Calculated properties

Compound & Symmetry & System & Method & Remark & Result \\
\hline
Si0.5Ge0.5(100)-(2×1), with one H on each dimer atom & - & etch step (*GeH)(*Si)2SiH + Cl2(g) → (*GeH)(*Si)SiHCl + *SiCl (Cl2 breaking the Si-Si back bond), at the Si that starts bonded to H at 1.49, Si at 2.35, Si at 2.36 and Ge at 2.46 Å, whose 2.36 Å bond breaks, 1.22 nm² cell & r2SCAN+rVV10 & one random arrangement of the alloy & zero-point energy term in the adsorption energy of the pre-reaction complex 0.02 eV; zero-point vibrational energy (ZPVE) contribution to the reaction energy from isolated reactants to product 0.04 eV \\
monoclinic HfO$_{2}$(-111), initially bare, with O replaced by 2 F at 0.8 per nm² & - & recoil ejection of HfF from the surface, E$_{kick}$ = 22.75 eV away from the surface along its normal, on HfF as a whole incl. bridging ligands, single run, 6 Hf-O and 2 F-Hf anchoring bonds, Hf 1.59 Å below the topmost atom, 1.31 nm² cell, 0 K, fragment tracked as kicked atoms with attached ligands, dissociated ones removed & r2SCAN molecular dynamics & may be off, as the trajectory didn't conserve energy well & drag-back force on the escaping fragment at 12.67 fs 5.17 eV/Å; drag-back force on the escaping fragment at 22.8 fs 6.17 eV/Å; drag-back force on the escaping fragment at 35.78 fs 6.50 eV/Å; drag-back force on the escaping fragment at 49.22 fs 5.24 eV/Å; drag-back force on the escaping fragment at 64.9 fs 4.03 eV/Å; drag-back force on the escaping fragment at 82.01 fs 6.03 eV/Å \\
La on Hf's site near the interface of amorphous HfO2 on amorphous InGaZn4O7 & - & 0.8 Å into the amorphous HfO2 from interface 1, at a site bonded to 5 O & HISS & one site in one model; a metastable level in HSE06; involves a charge at which the stack's own anions bond to each other; the same calculation in HSE06 missed its lab check & (+1/0) charge transition level above the a-InGaZn$_{4}$O$_{7}$ VBM 3.01 eV \\
GaAs:Hf (F-43m, N_Hf = 3.4×10²⁰ cm⁻³, 1.56% of Ga sites) & - & periodic dopants in the neutral charge state, lattice vectors of the r2SCAN-relaxed undoped host, spin-orbit effects omitted & r2SCAN & not checked against measurements; one dopant per cell can't show mixed charge states; dopant states pin the Fermi level, so the carrier count is an estimate & number of conduction-band electrons per donor 0.05 \\
orthorhombic (Pca2_1) Hf$_{0.5}$Zr$_{0.5}$O$_{2}$(001) ferroelectric capacitor with Nb(110) electrodes at zero bias & - & 8 cation planes thick, ordered alloy, bcc Nb strained to fit the film, abrupt single-domain model, polarization counted from cubic fluorite, polarized from bottom to top, with one O moved from the film's outermost layer into the electrode at the top interface, one per 79 Å², neutral cell, planes counted from the interface that the polarization points away from & r2SCAN+rVV10 & not checked against measurements & band shift due to the defect at cation plane 7, relative to E$_{F}$ -0.03 eV; band shift due to the defect at cation plane 8, relative to E$_{F}$ 0.06 eV \\
Ta & Im-3m, #229 & antimony diffusing by the vacancy mechanism, substituting for Ta, as a complex with a vacant Ta site & RPBE on r2SCAN geometries & not checked against measurements & E$_{m}$ (3D) 0.96 eV; energy of the highest solute–vacancy exchange transition state above the lowest-energy solute–vacancy pair 0.48 eV; solute–vacancy binding enthalpy at 0 K (positive when the pair is bound) 0.48 eV \\
Si at the Rh(111)/α-quartz SiO$_{2}$(0001) coincidence interface with O-terminated SiO$_{2}$ & - & site of lowest segregation energy, one solute atom per 0.81 nm², near-coincidence match of 13:4 surface cells, in-plane rotation 13.9°, misfit accommodated by straining SiO$_{2}$ -1.5% and -1.5% & r2SCAN & an idealized interface, with no sites tried inside the SiO2 & Bader charge of the Si solute 2.98 e; site volume of the Si solute from Voronoi tessellation 9.4 Å^3 \\
amorphous In-Ga oxide (In:Ga = 2:1) & - & O atom (of a hydroxyl; neighbours In at 2.09 Å (which has 7 O), In at 2.19 Å (6 O), In at 2.36 Å (6 O); H at 1.006 Å; 1.01 Å from the defect) at interstitial H (charge +1; as a hydroxyl; nearest metals In at 2.3 Å, In at 2.5 Å, In at 2.8 Å, In at 2.8 Å and In at 2.8 Å) & r2SCAN with half a core hole & such values missed their lab check; a learned potential made the glass & ΔE$_{onset}$ (O K-edge XAS, relative to the same atom without the defect) 2.18 eV; O K-edge absorption centroid shift relative to the same atom without the defect 1.95 eV \\
surface reaction N$_{2}$O_ads → NO_ads + N_ads on Ru(0001) with 4.9 × 10¹⁴ cm⁻² of preadsorbed C$_{2}$H$_{5}$ & - & in-plane cell area 1.02 nm² & RPBE//rev-vdW-DF2 & the layer has a lower arrangement that the search missed; the layer rearranges into a higher form than its reference, and a lower one may exist; the search may have missed a lower arrangement of the layer & transition-state energy relative to the separately adsorbed products 2.19 eV; E$_{TS}$(covered) − E$_{TS}$(clean), both relative to the gas phase 0.42 eV \\
Al4Sb3As & P-43m & Hf on Al's site, an ordered alloy & r2SCAN+rVV10 with HSE06 band edges & a further charge may be stable; this method missed its lab check & most positive stable charge state 1 e; lowest stable charge state q 0.00 e \\
amorphous In-Ga mixed oxide with a molar In-to-Ga ratio of 1:2 & - & O atom (bonded to 1 In and 2 Ga; to 2 In and 2 Ga without the defect; 3.12 Å from the defect) at interstitial H (charge +1; as a hydroxyl; nearest metals Ga at 2.3 Å, In at 2.7 Å, Ga at 3.1 Å, In at 3.3 Å and Ga at 3.3 Å) & LAK on r2SCAN geometries & such values missed their lab check; a learned potential made the glass & ¹⁷O quadrupole coupling C_Q (eQV_zz/h) 3.00 MHz \\
cubic Y2O3 & Ia-3 & Al on Y's site next to a vacancy of O, charge +1, spin 1/2, on the Y site with 6 O at a mean 2.28 Å, about C1 symmetry, nucleus: O with 1 Al at 1.87 Å and 3 Y at 2.37 to 2.53 Å, 2.37 Å from the atom with the most spin & DD-PBE0 on HSE06 geometries & - & isotropic hyperfine parameter a for ¹⁷O -14.8 MHz; axial component of the ¹⁷O hyperfine tensor, (A∥ − A$_{iso}$)/2 -2.26 MHz; ¹⁷O quadrupole coupling constant -2.61 MHz; atomic spin population (Voronoi partitioning) 0.040 electrons \\
Mg1 O1 & - & complex of a magnesium-site vacancy and a lithium atom occupying a magnesium lattice site, charge 0, spin 1/2, about C2v symmetry, nucleus: O with 1 O at 1.33 Å, 1 Li at 2.07 Å and 2 Mg at 2.32 Å, with the most spin, mean of 2 alike & r2SCAN on HSE06 geometries & - & atomic spin population (Voronoi partitioning) 0.446 electrons \\
SnO$_{2}$(110) (rutile, initially clean) + 1.6 HBr(ads) per nm² & - & surface area of 1.29 nm² per cell & RPBE//r2SCAN+rVV10 & sensitive to the slab's thickness & shift of the vacuum level from the unmodified surface, relative to the potential deep in the slab -0.04 eV \\
Be1 Se1 & F-43m, #216 & cleavage fracture on (100) planes & r2SCAN & this method missed its lab check; may depend on the slab's thickness; leaves out plastic flow and lattice trapping & ideally brittle (Griffith) mode I toughness, minimised over crack front orientation 0.50 MPa m^0.5; Griffith K_Ic for the toughest crack-front direction 0.51 MPa m^0.5 \\
KNbO$_{3}$ with the perovskite structure & - & (110) film strained biaxially by -2%, space group Amm2 (#38) & r2SCAN+rVV10 & not checked against measurements & computed band gap 2.35 eV \\